Calculated properties

According to DFT (PBEsol), the ZrTiMo2C4(010) surface (C2/m, No. 12) (6.2 Å film) has a surface energy of 3.11 J/m2.

At the DFT-LDA level, the (10-10) surface of SrPtZn (P-62m) (12.5 Å film) (remark: doubtful: it includes the strain energy of another functional's geometry) shows a surface energy of 0.97 J/m2.

According to SevenNet-l3i5 (machine-learned potential), the (11-20) surface of HfInSe2 (R3m) (5.4 Å film) has a surface energy of 0.41 J/m2.

According to DFT-LDA, the Y4SnC2Bi(11-20) surface (P-6m2, No. 187) (9.0 Å film) (remark: doubtful: it includes the strain energy of another functional's geometry) has a surface energy of 1.36 J/m2.

At the DFT (r2SCAN) level, the Cd2SnSiP4(100) surface (I-4, No. 82) (11.5 Å film) shows a surface energy of 0.90 J/m2.

At the hybrid DFT (HSE06) level, the (110) surface of Ta5W4 (I4/mmm) (13.7 Å film) (remark: doubtful: it includes the strain energy of another functional's geometry) shows a surface energy of 3.01 J/m2.

At the DFT (PBEsol) level, the Ti2TaRu6Al3(10-10) surface (P-3m1, No. 164) (3.7 Å film) shows a surface energy of 2.94 J/m2.

According to DFT (PBEsol), the Cs2SnZn2Te4(010) surface (C2/m, No. 12) (4.5 Å film) has a surface energy of 0.23 J/m2.

According to hybrid DFT (HSE06), the Pd3Au2In2Sn(11-20) surface (R3m, No. 160) (11.1 Å film) (remark: doubtful: it includes the strain energy of another functional's geometry) has a surface energy of 0.74 J/m2.

According to DFT (PBEsol), the (11-20) surface of CoAg2Al2 (R3m) (5.6 Å film) has a surface energy of 1.24 J/m2.

According to MACE-MPA-0 (machine-learned potential), the (010) surface of SrSnS2 (P21/m) (4.1 Å film) has a surface energy of 0.38 J/m2.

At the SevenNet-l3i5 (machine-learned potential) level, the (010) surface of Hf2CoAu (P21/m) (6.2 Å film) shows a surface energy of 1.38 J/m2.